Simulation summary

Within PBEsol ΔSCF on r²SCAN+rVV10 geometries, a surface Zr atom (bonded to 6 O, and to S of the adsorbate; 1.7 Å below the adsorbate-free surface's top heavy atom; one of 2 alike) beside the adsorbed product of the step OH* + EtSH → SEt* + H2O on ZrO2(-111) (monoclinic, hydroxylated, bridging OH at 4.5 nm⁻²) (surface coverage 0.75 nm⁻²) (remark: its lab check passed, but had no case like this; its calibration, in a metal, may not carry over; the product may have lower forms; less sure for a transition metal in a compound) is found to have a Zr 3d5/2 BE (vs. E_vac of the adsorbate-free surface, one-point calibration to experiment) of 185.68 eV.